DFT results

| formula | symmetry | case | method | principal component of A(¹⁷O) with the smallest absolute value [MHz] | oxygen-17 hyperfine interaction tensor eigenvalue with the middle absolute value [MHz] | ¹⁷O principal hyperfine coupling constant (largest in magnitude) [MHz] | A$_{iso}$^core(¹⁷O) [MHz] |
|---|---|---|---|---|---|---|---|
| α-Al$_2$O$_3$ | R-3c | Pb on the Al site, charge 0, spin 1/2, about C3 symmetry, nucleus: O with 3 Al at 1.84 to 1.96 Å and 1 Pb at 2.33 Å, 2.33 Å from the atom with the most spin, mean of 3 alike | HSE06 | -15.9 | -16.0 | -39.0 | 5.95 |